DFT results

formula & space group & functional & c33 [GPa] & c44 [GPa] & VRH Poisson's ratio & longitudinal acoustic velocity (polycrystalline average) [km s⁻¹] & shear sound speed (polycrystalline) [km s⁻¹] & Debye temperature derived from elastic moduli [K] \\
\hline
CaZrO₃ & R-3, no. 148 & GGA-PBEsol & 172.1 & 55.92 & 0.306 & 6.988 & 3.695 & 517.1 \\